Calculated properties

| crystal | space group | theory | adsorption energy of N by RPBE [eV] |
|---|---|---|---|
| triclinic Co13Fe2 (-113) | P-1 | RPBE | -0.41 |